Calculated properties

Crystal & Functional & Length of the breaking Ti-I bond in the transition state [Å] & Rigid-slab imaginary frequency at the first-order saddle point, given as a positive number [cm⁻¹] & net adsorbate charge at the transition state from Bader analysis [e] & Zero-point energy correction to the forward activation energy [eV] \\
\hline
the reaction Ti(HI)(NH)I3* → Ti(NH)I3* + HI* on N/Ti-terminated TiN(100) & rev-vdW-DF2 & 3.90 & 80 & -0.92 & -0.02 \\